Calculations on cubic Hf$_2$MoAl [Fm-3m] with r²SCAN yield an absorption of a small sphere in water (400 to 700 nm) of 10 μm²/μm³ and an absorption of a small sphere in water (700 to 1350 nm) of 3.3 μm²/μm³.

With r²SCAN, we obtain for tetragonal InSn$_3$ [I4/mmm] a reflectance (450 nm) of 87 %, a reflectance (550 nm) of 86 %, a reflectance (633 nm) of 81 % and a reflectance (650 nm) of 80 %.